At the r²SCAN level, intermetallic LaNi4Pd8 (space group No. 139) shows a density of 10.41 g/cm³, an energy above competing phases of 27 meV/atom, a cohesive energy of 4.50 eV/atom and a states at Fermi level of 0.71 per eV per atom.
At the r²SCAN level, the ruthenium aluminum boride RuAlB (space group No. 63) shows a density of 6.98 g/cm³, an energy above competing phases of 276 meV/atom, a cohesive energy of 5.62 eV/atom and a states at Fermi level of 0.45 per eV per atom.
According to r2SCAN+rVV10, As2La16O16Se2Te3 (space group No. 71) has a density of 6.16 g/cm³ and a cohesive energy of 6.68 eV/atom.
At the r²SCAN level, LiCaCuSiS4 (space group I-4) shows a density of 2.88 g/cm³ and a cohesive energy of 4.25 eV/atom.
According to r2SCAN+rVV10, the scandium lead bismuth telluride Sc3PbBiTe (space group No. 186) has a density of 7.06 g/cm³, an energy above competing phases of 42 meV/atom, a cohesive energy of 4.36 eV/atom and a states at Fermi level of 0.54 per eV per atom.
According to r2SCAN+U, CoO6SbSr2 (space group No. 2) has a density of 6.06 g/cm³ and an energy above competing phases of 5 meV/atom.
According to r²SCAN, hafnium monosulfide (space group No. 194) has a density of 10.06 g/cm³, an energy above competing phases of 302 meV/atom, a cohesive energy of 6.04 eV/atom and a states at Fermi level of 0.24 per eV per atom.
According to r²SCAN, intermetallic Na2LiAu2Sn2 (space group No. 115) has a density of 7.64 g/cm³, an energy above competing phases of 78 meV/atom, a cohesive energy of 2.79 eV/atom and a states at Fermi level of 0.36 per eV per atom.
According to r2SCAN+rVV10, SSe4TeW3 (space group No. 8) has a density of 8.91 g/cm³, an energy above competing phases of 22 meV/atom and a cohesive energy of 5.18 eV/atom.
According to r²SCAN, the barium zirconium titanium oxide Ba8Zr7TiO24 (space group No. 221) has a density of 6.17 g/cm³, an energy above competing phases of 6 meV/atom and a cohesive energy of 6.79 eV/atom.
At the r²SCAN level, the magnesium cadmium sulfide Mg3CdS4 (space group No. 215) shows a density of 2.79 g/cm³, an energy above competing phases of 24 meV/atom and a cohesive energy of 3.69 eV/atom.
At the vdW-DF-cx level, ScSbO3 (space group R-3) shows a density of 5.41 g/cm³.
At the PBEsol level, TiVC2 (space group R-3m) shows a density of 5.51 g/cm³, an energy above competing phases of 20 meV/atom and a states at Fermi level of 0.39 per eV per atom.
According to r2SCAN+rVV10, tin sesquioxide (space group No. 148) has a density of 5.64 g/cm³ and a cohesive energy of 4.77 eV/atom.
According to r²SCAN, the scandium niobium carbide Sc2NbC3 (space group No. 71) has a density of 5.04 g/cm³, an energy above competing phases of 78 meV/atom, a cohesive energy of 6.84 eV/atom and a states at Fermi level of 0.37 per eV per atom.
According to r2SCAN+rVV10, Ge2Te3 (space group No. 148) has a density of 5.23 g/cm³, an energy above competing phases of 28 meV/atom and a cohesive energy of 3.15 eV/atom.